Computed values

## overall reaction MoO₂Br₂ (g) + 3SiH₄ (g) → MoSi₂ (s) + SiBr₂ (g) + 4H₂ (g) + 2H₂O (g)
r2SCAN+rVV10//rev-vdW-DF2 results
remark: this method missed its lab check, putting depositions too far uphill
ΔE_elec of reaction: -1.32 eV
ΔG at 200 °C with each gas at 1 bar: -2.77 eV
ΔG at 300 °C with each gas at 1 bar: -3.10 eV
ΔG at 400 °C with each gas at 1 bar: -3.45 eV